Calculated properties

A15 Nb₃Pt (space group #223) by SCAN+rVV10 → N(E) within ~0.2 eV of E_F 1.207 states/eV per atom